DFT results

optB88-vdW//rev-vdW-DF2 run on reaction SiN(C(CH3)(NCH(CH3)2))(CH(CH3)2)* → iPr-amd* + Si* on Si-terminated CoSi2(111), iPr-amd: N,N'-diisopropylacetamidinate (remark: the same calculation in rev-vdW-DF2 missed its lab check; a much lower path may exist) finished: activation barrier from the adsorbed reactant = 1.48 eV
r2SCAN+rVV10//rev-vdW-DF2 run on the reaction cyclo[C(CHCH3)CHCHCHCH]* → cyclo[C(CHCH2)CHCHCHCH]* + H* on Ir(111) (remark: the same calculation in rev-vdW-DF2 missed its lab check) finished: activation barrier from the adsorbed reactant = 0.67 eV, energy of the transition state relative to the gas-phase reactant = -3.59 eV
r2SCAN+rVV10//rev-vdW-DF2 run on reaction Cu(hfac)2* → Cu(hfac)* + hfac* on Cu(111), hfac: hexafluoroacetylacetonate (remark: the same calculation in rev-vdW-DF2 missed its lab check) finished: activation barrier from the adsorbed reactant = 0.11 eV, energy of the transition state relative to the gas-phase reactant = -1.97 eV
optB88-vdW//rev-vdW-DF2 run on dissociation of HCHO* into HCO* and H* on Si-terminated hexagonal MoSi₂(101̄1) (remark: the same calculation in rev-vdW-DF2 missed its lab check) finished: activation barrier from the adsorbed reactant = 1.01 eV, energy of the transition state relative to the gas-phase reactant = -0.89 eV
optB88-vdW//rev-vdW-DF2 run on reaction Ru(CH2CHCHCH2)(PhEt)* → Ru(cyclo[C(CH2CH2)CHCHCHCHCH])(CH2CHCHCH2)* + H* on Ru(10-15), PhEt: ethylbenzene (remark: the same calculation in rev-vdW-DF2 missed its lab check; DFT didn't follow the whole path; further bonds break past the saddle) finished: activation barrier from the adsorbed reactant = 0.90 eV, energy of the transition state relative to the gas-phase reactant = -3.55 eV
r2SCAN+rVV10//rev-vdW-DF2 run on reaction Ti(cyclo[CCHCHCHCH])(Cp)* → Ti(Cp)* + cyclo[CCHCHCHCH]* on Si-terminated TiSi(210) (axes b < c < a) (remark: the same calculation in rev-vdW-DF2 missed its lab check) finished: activation barrier from the adsorbed reactant = 0.34 eV
optB88-vdW//rev-vdW-DF2 run on loss of one H atom from adsorbed CF₃CHO to the Rh(211) surface, leaving CF₃CO* and H* (remark: the same calculation in rev-vdW-DF2 missed its lab check) finished: activation barrier from the adsorbed reactant = 0.36 eV, energy of the transition state relative to the gas-phase reactant = -1.26 eV
rev-vdW-DF2 run on CNH₂(ads) → NH₂(ads) + C(ads) on mixed-terminated (Al/Ni) NiAl(110) (remark: this method missed its lab check) finished: activation barrier from the adsorbed reactant = 0.73 eV
RPBE//rev-vdW-DF2 run on reaction Ta(N(CH3)2)5(NH2)* → Ta(N(CH3)2)4(NH2)* + N(CH3)2* on N-terminated ε-TaN(10-11) finished: activation barrier from the adsorbed reactant = 0.21 eV
optB88-vdW//rev-vdW-DF2 run on loss of one F atom from adsorbed CF₃CCHC(CF₃)O to the surface, forming CF₃CCHC(CF₂)O* and F*, on Al-terminated CuAl₂(001) (θ phase) (remark: the same calculation in rev-vdW-DF2 missed its lab check; the surface itself rearranges) finished: activation barrier from the adsorbed reactant = 0.40 eV
optB88-vdW//rev-vdW-DF2 run on the reaction MoO2(CH3C(O)CHC(CH2)O)(acac)* → MoO2(acac)* + CH3C(O)CHC(CH2)O* on Mo(111), acac: acetylacetonate (remark: the same calculation in rev-vdW-DF2 missed its lab check) finished: activation barrier from the adsorbed reactant = 0.57 eV
RPBE//rev-vdW-DF2 run on bond-breaking step that turns adsorbed CH₂NH₂ into adsorbed CH₂NH plus hydrogen adatom on Al/Rh-terminated RhAl(110) finished: activation barrier from the adsorbed reactant = 1.07 eV
rev-vdW-DF2 run on the reaction C2H6* → 2 CH3* on Ni(111) (remark: this method missed its lab check) finished: activation barrier from the adsorbed reactant = 2.12 eV, energy of the transition state relative to the gas-phase reactant = 1.88 eV
RPBE//rev-vdW-DF2 run on the reaction cyclo[CCCHCHCHCH]* → cyclo[CCCCHCHCH]* + H* on Al-terminated Al3Ti(110) finished: activation barrier from the adsorbed reactant = 1.83 eV
rev-vdW-DF2 run on reaction Ni(tmeda)* → Ni* + tmeda* on Ni-terminated δ-Ni2Si(100) (axes b < a < c), tmeda: tetramethylethylenediamine (remark: this method missed its lab check) finished: activation barrier from the adsorbed reactant = 0.91 eV
RPBE//rev-vdW-DF2 run on bond-breaking step that turns adsorbed Al(CH₂CHCH₂)Cl₂ into adsorbed Al(CH₂CHCH₂)Cl plus chlorine adatom on Al/Co-terminated CoAl(110) finished: activation barrier from the adsorbed reactant = 0.19 eV, energy of the transition state relative to the gas-phase reactant = -1.30 eV